* (5 5 11)_1/(1 1 13)_2 asymmetrical tilt boundary (Σ = 9, [1-10] axis) in f.c.c. rhodium: r²SCAN (remark: may depend on the cell's size) minimum Rh–Rh separation 2.48 Å
* gas-phase ligand exchange Mo(N(CH3)2)4 + SiH2Cl2 → Mo(N(CH3)2)3Cl + SiH2ClN(CH3)2: ωB97M-V//ωB97X-D3(BJ) (remark: not checked against measurements) H(products) − H(reactants) at 298 K -45.4 kJ mol⁻¹, reaction Gibbs energy ΔrG at 100 °C and 1 bar -54.6 kJ mol⁻¹, reaction Gibbs energy ΔrG at 200 °C and 1 bar -56.9 kJ mol⁻¹, reaction Gibbs energy ΔrG at 300 °C and 1 bar -59.2 kJ mol⁻¹, reaction Gibbs energy ΔrG at 400 °C and 1 bar -61.3 kJ mol⁻¹
* oxygen vacancy in amorphous mixed In–Ga oxide, metal ratio In:Ga = 2:1, number of atoms: 180, sample index: 3: r2SCAN + transition-state theory (remark: a learned potential made the glass; not checked against measurements) activation energy Ea for diffusion of the defect with charge +2 between 100 and 400 °C 1.01 eV, Arrhenius pre-exponential of the diffusivity as log10(D0 in cm²/s), q = +2, T = 100–400 °C -0.7
* orthorhombic antipolar polymorph of HfO2 with Pbca symmetry, epitaxial constraint: polar phase (011), biaxial strain +2%, orientation chosen by lowest energy for this phase: LDA (remark: not checked against measurements) total energy relative to the ferroelectric orthorhombic (Pca2_1) film -9.6 meV per formula unit
* pair of neutral Rh and Re atoms in vacuum, classical trajectories on the repulsive branch of the lowest potential curve found, at the stated c.m. energy: scalar-relativistic ωB97M-V (remark: not checked against measurements) transport cross section at 100 eV 4.80 Å², transport cross section at 300 eV 3.28 Å², transport cross section at 1000 eV 1.97 Å², transport cross section at 3000 eV 1.12 Å²
* amorphous InGaZnO4, In atom (bonded to 5 O; 3.40 Å from the defect) at an O vacancy (charge 0; the missing O was bonded to 1 In, 1 Ga and 1 Zn; nearest metals Ga at 1.7 Å, Zn at 1.8 Å, In at 2.4 Å, Zn at 3.2 Å and In at 3.4 Å): r²SCAN (remark: not checked against measurements; a learned potential made the glass; with the core hole its sign may differ) initial-state chemical shift of the In 1s binding energy from its mean in the defect-free film 0.00 eV, In 1s binding energy shift in the initial-state approximation, relative to the same atom without the defect 0.10 eV
* hydroxylated ZrO2(-111) in the monoclinic phase, with 4.5 bridging OH/nm², tetrakis(dimethylamido)hafnium adsorbed on a full inhibitor layer of aniline (bound by aniline + OH* → C6H6N* + H2O; 2.3 per nm²), slab cell with a surface area of 1.33 nm²: ωB97M-V//r2SCAN+rVV10 (remark: not checked against measurements; it binds more strongly between the inhibitors) energy change on adsorption of the intact molecule (negative if bound) -1.08 eV
* low quartz (silicon dioxide), Cu atom occupying a Si lattice site (Cu_Si), charge state 0, total spin 3/2, approximate point group C2: r2SCAN on HSE06 geometries net spin magnetization summed over all Cu sites 1.15 electrons, net spin magnetization summed over all O sites 1.83 electrons, net spin magnetization summed over all Si sites 0.02 electrons
* bare TiN(100), reaction HfCl4 → HfCl3* + Cl* at a full inhibitor layer of 3-hexyne (bound by hexyne → C6H9* + ½ H2; 2.8 per nm²), less one molecule per cell,, 1.78 nm² cell: r2SCAN+rVV10 (remark: its electronic state is in doubt) partial charge of the reacting Ti atom at the transition state from Bader analysis 1.79 e, partial charge of the reacting Hf atom at the transition state from Bader analysis 2.02 e, partial charge of the reacting Cl atom at the transition state from Bader analysis -0.71 e
* CH3N(CH3)CH2CHN(CH2)CH3 on the mixed aluminum/cobalt-terminated CoAl (110) surface: optB88-vdW//rev-vdW-DF2 (remark: the same calculation in rev-vdW-DF2 missed its lab check) formation energy (gas-phase references: CH4, NH3, H2) 4.70 eV
* interstitial F at the Σ5 (310)[001] symmetric tilt grain boundary in θ-CuAl2, one solute atom per 0.91 nm²: PBEsol (remark: not checked against measurements) Rice-Wang embrittlement energy per solute atom, signed negative for embrittlers and positive for cohesion enhancers, solute not redistributed after cleavage -1.47 eV
* beta-trisilicon tetranitride (P6_3/m, #176), B atom occupying a Si lattice site next to H in an interstitial position (B_Si–H_i), total spin moment of 0 μB in the 0 charge state and 1 μB in the -1 charge state, with a metastable structure in the -1 charge state: r²SCAN (remark: it has rearranged away from the named sites; one charge is never the lowest (negative U); one vibration describes it poorly; from an extrapolated curve; such values missed their lab check) Huang-Rhys parameter for charge state -1, from the relaxed geometry of charge state 0 9.8
* copper (Fm-3m, #225), open ledge with line direction [11-2] on the (111)-oriented surface, unreconstructed, monatomic step, from vicinal (132), terrace width 5.0 Å: PBEsol (remark: the same calculation in r2SCAN+rVV10 missed its lab check) E_step per period along the step 631 meV, step energy per unit length 144.4 meV/Å
* single ruthenium adatom on molybdenum (110) subjected to 3% in-plane biaxial compression: r2SCAN+rVV10 (remark: this method missed its lab check on metal adatoms) ΔE_ads from the free atom (negative = exothermic) -6.168 eV
* ordered Hf0.5Zr0.5O2 (Pc, #7), F atom occupying an O lattice site next to a Zr vacancy defect (F_O–v_Zr), polar orthorhombic phase, Hf and Zr in alternate (001) planes, charge -1, on the O site with 2 Hf at 2.04 to 2.13 Å and 1 Zr at 2.17 Å, atom: Hf with 6 O at 2.05 to 2.24 Å and 1 F at 2.13 Å, 2.1 Å from the defect: HSE06 ΔSCF on r2SCAN geometries (remark: such values missed their lab check, which had only other elements; the frozen core may make Hf's shifts 10 to 20% too large) Hf 4f core-level shift relative to the perfect crystal -0.11 eV
* InGaZnO4 (R3m) with W on 25% of the In sites (3.1×10²¹ cm⁻³), crystal with Ga and Zn in separate layers, periodic array of neutral dopants, at the undoped r2SCAN lattice, no spin-orbit coupling: TASK on r2SCAN geometries (remark: not checked against measurements; dopant states pin the Fermi level, so the carrier count is an estimate) W character of the CBM 18 %, spin splitting at the bottom of the conduction band (E_minority − E_majority) -0.025 eV